Computed values

[HSE06 hybrid DFT] wurtzite aluminum nitride, Hg-on-Al substitution, charge 0, spin 1/2, about C3v symmetry, nucleus: N with 3 Al at 1.83 to 1.87 Å and 1 Hg at 2.16 Å, 3.54 Å from the atom with the most spin, mean of 3 alike: ¹⁴N Fermi contact hyperfine constant = 0.91 MHz, dipolar hyperfine coupling T of ¹⁴N (A∥ = A_iso + 2T) = 3.24 MHz, ¹⁴N quadrupole coupling constant e²qQ/h = 2.06 MHz, nuclear quadrupole coupling asymmetry η = 0.26, atomic spin population (Voronoi partitioning) = 0.059 electrons, integrated s spin density inside the atomic PAW sphere = 0.001 electrons